DFT results

When SnPSe in Pnna is calculated with PET-OMat-S (machine-learned potential) (remark: doubtful: it includes the strain energy of another functional's geometry), the ΔEf is -0.13 eV/atom.